DFT results

amorphous ZnSnO3, reaction Sn-O + NH3 → Sn-NH2 + H-O of one molecule with one Sn-O bond, at one 2.04 Å bond picked as typical, with the attacked Sn bonded to 6 O, and the leaving O to 2 Sn and 1 Zn at angles of 127° and 128° to the bond by r²SCAN+rVV10 (remark: this method missed its lab check on reaction energies; a learned potential made the glass; other bonds change too; the search is unsure in glasses with a metal; includes a lasting rearrangement of the glass) -> reaction energy (from the free gas and the empty glass, negative if favourable) 0.99 eV
Ru in #194, (11-20) biaxial tension, equal in-plane strains, zero out-of-plane normal stress by r2SCAN (remark: past the first instability in r2SCAN) -> in-plane normal stress (along [0001], at the highest stress, positive in tension) 49.3 GPa, in-plane normal stress (perpendicular to [0001] in the plane, at the highest stress, positive in tension) 45.9 GPa, shortest Ru-Ru distance (among the unstrained crystal's neighbours, at the highest stress) 2.53 Å, longest Ru-Ru distance (among the unstrained crystal's neighbours, at the highest stress) 2.98 Å
transition state of the gas-phase ligand exchange MoCp2Cl2 + AlCl3 → MoCpCl3 + AlCpCl2, singlet pathway, elementary step 2 of 2 by ωB97X-D3(BJ) (remark: spin-contaminated) -> Al-C distance (bond that the reaction forms) 1.98 Å, Al-C Mayer bond order (bond that the reaction forms) 1.12
CuAu-type In0.5Ga0.5As, C_As-Sn_In complex, In and Ga in alternate (001) planes (the real alloy is mostly random), charge 0, Cs symmetry, local vibrational mode: the 2nd highest of 3 by PBEsol at r²SCAN's lattice -> harmonic wavenumber (64-site cell, one k-point) 522 cm-1
α-Al2O3, La_Al-O_i complex, charge +1, spin 1/2, about C1 symmetry, nucleus: Al with 6 O at 1.77 to 1.96 Å, 1.78 Å from the atom with the most spin by DD-PBE0 on HSE06 geometries (remark: the isotropic part lacks core polarization) -> isotropic ²⁷Al hyperfine coupling a -16.8 MHz, axial ²⁷Al hyperfine coupling b (A∥ = a + 2b) 1.61 MHz
antiparallel bilayer of H-WTe2 on ZrS2 in AbC AcA stacking, sites labeled bottom to top, uppercase for anions and lowercase for cations, strained to the same lattice parameter by r²SCAN+rVV10 (remark: not checked against measurements; rough, as the gap is nearly or fully closed; a negative gap means that bands overlap) -> theoretical band gap -0.01 eV
the reaction Ir(MeCp)(cod)* → Ir(MeCp)* + cod* on Ir(211) precovered with 1.1 (MeCp) per nm², 1.82 nm² cell, cod: 1,5-cyclooctadiene by harmonic transition-state theory on RPBE//rev-vdW-DF2 (remark: DFT didn't follow the whole path; may be too fast, as any rise to the separated fragments isn't counted) -> log10 of the reaction probability per collision from the gas (300 °C, if the layer doesn't block it) -14.0
ZnO, Cu_Zn-Si_Zn complex, charge +2, spin 1/2, about C1 symmetry, nucleus: O with 1 Cu at 1.88 Å and 3 Zn at 1.98 to 2.00 Å, 1.88 Å from the atom with the most spin by r²SCAN on HSE06 geometries -> quadrupole coupling eQVzz/h of ¹⁷O -1.47 MHz, net spin on the atom (in its Voronoi cell) 0.082 electrons
Si(100)-(2×1) surface with all dimers doubly occupied by Br (one per dimer atom), one impact of a neutral 5 eV Cl atom, θ = 0°, impact point 0.1 Å from the uppermost Si atom, impact parameter 0.77 Å to an Br at +2.1 Å and 0.10 Å to an Si at 0 Å relative to the top, T_s = 0 K, at the instant of maximum projectile force by r²SCAN molecular dynamics (remark: one trajectory, not a mean) -> force on the projectile 12.9 eV/Å, distance from the projectile to the nearest Br atom 1.85 Å, depth of the projectile (below the host's highest atom, negative above it) -3.66 Å, kinetic energy of the projectile 1.42 eV
amorphous InGaZnO4 surface with 6.9 OH groups per nm², band of the antisymmetric C-H stretch of CH2 bonded to C and N (2 modes per cell) at the reacting site before the step O-SiH2(NEt2)* + H2O → O-SiH2(OH)* + HNEt2 (earlier: SiH2(NEt2)2 binds at O-H and loses NEt2 as HNEt2), lateral cell size 1.2 nm² by PBEsol (remark: not checked against measurements; one small patch, and a learned potential made the glass; rough, from few k-points) -> infrared intensity (per cell, summed over both in-plane directions) 18 km/mol
a single Al adatom at an A step (with a square microfacet), with Ag in every second site of its edge, of Al(111) by transition-state theory on r²SCAN+rVV10 (remark: this method missed its lab check on barriers; the adatom is metastable, as it's lower once it enters or rearranges the surface; the added element's arrangement is assumed; only a scale, as the barrier is under 3 kT) -> rate per path of hopping on the terrace (25 °C) 8.9e+11 s⁻¹, rate per path of hopping on the terrace (100 °C) 1.1e+12 s⁻¹, rate per path of hopping on the terrace (250 °C) 1.5e+12 s⁻¹, rate per path of hopping on the terrace (400 °C) 1.7e+12 s⁻¹
splitting of surface-bound CH3N(CH2)CHC(CH2)O into surface-bound CH3N(CH)CHC(CH2)O and one hydrogen adatom on the nickel/silicon-terminated (010) face of NiSi (b the shortest axis, c the longest) by optB88-vdW//rev-vdW-DF2 (remark: the same calculation in rev-vdW-DF2 missed its lab check) -> activation barrier from the adsorbed reactant 1.37 eV
gas-phase protolysis of bis(ethylene)(cyclopentadienyl)rhodium(I) with CH3CH2OH to Rh(CH3CH2O)(C2H4)2 + CpH by ωB97M-V//ωB97X-D3(BJ) (remark: this method missed its lab check on activation energies; the saddle lies below the separated products) -> activation enthalpy at 298 K (from separated reactants, singlet path) 128.1 kJ/mol
single Rh atom adsorbed at the B step edge (triangular microfacet) of Au(111) by transition-state theory on PBEsol with r²SCAN+rVV10's prefactor (remark: the same calculation in r2SCAN+rVV10 missed its lab check on barriers; the adatom is metastable, as it's lower once it enters or rearranges the surface; functionals disagree on its spin; the prefactor is assumed, and may be tenfold off) -> rate per path of descending the step by exchange (25 °C) 3e+09 s⁻¹, rate per path of descending the step by exchange (100 °C) 1.1e+10 s⁻¹, rate per path of descending the step by exchange (250 °C) 4.8e+10 s⁻¹
Rh adatom on Mg(0001) by transition-state theory on r²SCAN+rVV10 (remark: this method missed its lab check on barriers) -> rate per path of hopping in the easiest direction (25 °C) 1.2e+09 s⁻¹, rate per path of hopping in the easiest direction (100 °C) 5.6e+09 s⁻¹, rate per path of hopping in the easiest direction (250 °C) 3.2e+10 s⁻¹, rate per path of hopping in the easiest direction (400 °C) 8.6e+10 s⁻¹
N replacing Si near the interface of SiO2 on Si(001), d = 1.4 Å into Si from interface 2, 4 bonded Si neighbours by HISS (remark: one site in one model; shallow levels aren't counted) -> stable charge with the Fermi level at the VBM of Si 1 e, stable charge with the Fermi level at the CBM of Si -1 e
InP, Rh_In center, charge +2, atom: P with 1 Rh at 2.27 Å and 3 In at 2.65 Å, 2.3 Å from the defect by r²SCAN ΔSCF (remark: such values missed their lab check, which had only other elements; one k-point can split like atoms by about 0.3 eV; less sure, as charge may have moved towards the hole) -> core-level P 2p binding-energy shift (relative to the perfect crystal) 0.91 eV, final-state (screening) part of the P 2p shift (relative to the perfect crystal) -0.28 eV
Pt in #225, I_i migration, pathway passes through substitutional I on the Pt site, with the Pt atom kicked out by r²SCAN+rVV10 on rescaled r²SCAN geometries (remark: not checked against measurements; run without spin, though r2SCAN would give the crystal moments; the small cell strains the interstitial, raising its energy; the small cell strains the saddle, raising its energy) -> migration barrier for diffusion in three dimensions (without zero-point energy) 0.52 eV, migration barrier for diffusion in three dimensions (with zero-point energy from r2SCAN) 0.51 eV
PtAl2 in #225, free-standing 0.49 nm thick (100) film, 3 atomic planes thick, aluminum outermost on each side by RPBE on rescaled r²SCAN geometries (remark: this method missed its lab check on elements' work functions) -> work function 4.24 eV
ordered Hf0.5Zr0.5O2 in #7, Sr_Hf-Ta_Hf complex, polar orthorhombic phase, Hf and Zr in alternate (001) planes, charge 0, spin 1/2, about C1 symmetry, nucleus: Zr with 7 O at 2.01 to 2.33 Å, 2.1 Å from the atom with the most spin by HSE06 (remark: this charge is never the stable one; the isotropic part is numerically unsure by about 3 MHz; the isotropic part lacks core polarization) -> isotropic ⁹¹Zr hyperfine coupling a 15.1 MHz
Mo(N(CH3)2)4 adsorbed on Si-terminated tetragonal MoSi2(112) precovered with 19.4 Mo per nm², simulation cell of 1.65 nm² in the surface plane by rev-vdW-DF2 -> longest C-H bond length within the adsorbate 1.16 Å
monoclinic HfO2 in P21/c, Si on Hf's site next to Zr on Hf's site, charge -1, spin 1/2, about C1 symmetry, nucleus: O with 1 Si at 1.67 Å and 2 Hf at 2.11 to 2.19 Å, 1.67 Å from the atom with the most spin by PBEsol on HSE06 geometries -> isotropic ¹⁷O hyperfine coupling a -61.4 MHz, axial ¹⁷O hyperfine coupling b (A∥ = a + 2b) -8.06 MHz, quadrupole coupling eQVzz/h of ¹⁷O -3.16 MHz, net spin on the atom (in its Voronoi cell) 0.053 electrons
amorphous indium zinc oxide with an atomic In:Zn ratio of 1:5, Zn atom (bonded to 4 O; 2.54 Å from the defect) at an O vacancy with one H 2.2 Å away (charge -1; as H on metal; the missing O was bonded to 4 Zn; the metals nearest to the vacant site are Zn at 1.6 Å, Zn at 1.6 Å, Zn at 1.9 Å, Zn at 2.3 Å and Zn at 3.4 Å) by LAK on r²SCAN geometries (remark: such values missed their lab check; a learned potential made the glass; it may ionize in a larger cell; metals trap two of the electrons, and in HSE06 such forms are almost never as stable as charge +1) -> quadrupole coupling C_Q of ⁶⁷Zn 24.2 MHz
amorphous In-Ga-Zn-O (In:Ga:Zn = 1:1:2), O atom (neighbours Ga at 1.86 Å (which has 3 O), Zn at 1.96 Å (4 O), Zn at 2.09 Å (5 O), Zn at 2.10 Å (4 O); 3.26 Å from the defect) at an O vacancy with one H 3.4 Å away (charge 0; as H on metal; the missing O was bonded to 2 Ga and 1 Zn; the metals nearest to the vacant site are Ga at 1.3 Å, Ga at 2.0 Å, Zn at 2.6 Å, Zn at 3.1 Å and Zn at 3.4 Å) by LAK on r²SCAN geometries (remark: not checked against measurements; a learned potential made the glass; this form is never the stable one in HSE06) -> isotropic ¹⁷O hyperfine coupling -28.2 MHz, principal ¹⁷O hyperfine value (smallest in size) -16.4 MHz, principal ¹⁷O hyperfine value (middle in size) -16.8 MHz, principal ¹⁷O hyperfine value (largest in size) -51.3 MHz
the reaction (CH3)3CNH2* → (CH3)3CNH* + H* on Mo(110) precovered with 1.7 C6H6 per nm², 1.75 nm² cell by rev-vdW-DF2 (remark: this method missed its lab check on clean surfaces' barriers) -> activation barrier from the adsorbed reactant 0.71 eV
O vacancy near the interface of nitrided SiO2 on 4H-SiC(11-20), at a depth of 2.0 Å in amorphous SiO2 from interface 1, 2-fold coordinated by Si by r2SCAN (remark: one site in one model; shallow levels aren't counted) -> stable charge across the gap of 4H-SiC 0.00 e
(110) ZnF2, ligand transfer F* + Hacac → acac* + HF, which hands acac to a top Zn atom (originally bonded to 5 F), lateral cell area of 1.65 nm² by r²SCAN+rVV10 -> O-Zn distance at the transition state (a bond that the reaction forms) 1.94 Å, H-F distance at the transition state (a bond that the reaction forms) 0.96 Å, H-O distance at the transition state (a bond that the reaction breaks) 2.14 Å, F-Zn distance at the transition state (a bond that the reaction breaks, shorter of two) 2.21 Å, F-Zn distance at the transition state (a bond that the reaction breaks, longer of two) 2.97 Å, lower bound on the transition state's imaginary frequency 196 cm-1
(01-12) InF3, ligand transfer F* + AlCl(CH3)2 → CH3* + AlFCl(CH3), which hands CH3 to a top In atom (originally bonded to 6 F), lateral cell area of 1.17 nm² by HSE06-D3(BJ)//r²SCAN+rVV10 (remark: r2SCAN+rVV10 missed its lab check on barriers; a more strongly bound state lies off this path) -> overall barrier (largest rise from any state to a later one, desorption included) 1.76 eV
product complex of the gas-phase oxygen transfer WCp2 + N2O → WOCp2 + N2, spin multiplicity 3 by ωB97X-D3(BJ) -> N-O distance (bond that the reaction breaks) 3.48 Å, N-O Mayer bond order (bond that the reaction breaks) 0.00, W-O distance (bond that the reaction forms) 1.71 Å, W-O Mayer bond order (bond that the reaction forms) 2.13
amorphous In-Ga-Zn-O (In:Ga:Zn = 3:2:1), O atom (bonded to 3 In at 2.00 to 2.14 Å), pristine, quenched model 6 by HSE06 on r²SCAN geometries (remark: such values missed their lab check; a learned potential made the glass) -> quadrupole coupling C_Q of ¹⁷O 3.83 MHz
intermediate of the gas-phase ligand exchange Pt(acac)2 + BCl3 → Pt(acac)Cl + BCl2OC(CH3)(CHC(CH3)(O)), singlet, with both the old and the new bonds; acac: acetylacetonate by r²SCAN-D4//ωB97X-D3(BJ) (remark: not checked against measurements) -> enthalpy at 298 K relative to the separated reactants -21.7 kJ/mol
amorphous gallium zinc oxide with an atomic Ga:Zn ratio of 5:1, O atom (bonded to 3 Ga; 3.75 Å from the defect) at an O vacancy with one H 2.2 Å away (charge -1; as H on metal; the missing O was bonded to 2 Ga and 1 Zn; the metals nearest to the vacant site are Ga at 1.6 Å, Ga at 1.7 Å, Zn at 2.4 Å, Ga at 3.0 Å and Ga at 3.1 Å) by r2SCAN (remark: not checked against measurements; a learned potential made the glass; metals trap two of the electrons; without the cell's charged background, about 0.2 eV higher per unit of positive charge; with the core hole its sign may differ) -> initial-state O 1s binding-energy shift (relative to its element's mean in the defect-free film) 0.45 eV, initial-state O 1s binding-energy shift (relative to the same atom without the defect) -0.14 eV